Computed values

SnZnS2 [P4mm] | rev-vdW-DF2 | calculated E_gap 0.0 eV
Ga4NP3 [P-4m2], +6.75% shear strain between [100] and [001] | PBE0@PBE | calculated E_gap 1.8 eV